Computed values

[MACE-MPA-0 (machine-learned potential)] Hg (I4/mmm) (remark: doubtful: it relaxed to a cell whose proportions differ from the given one's by over 8%): total-energy difference E − E_P6/mmm = -3.82 meV per atom
[revPBE] WS3 (tungsten trisulfide) (P4/nmm, #129) (remark: doubtful: it includes the strain energy of another functional's geometry): total-energy difference E − E_P6/mmm = -62.23 meV per atom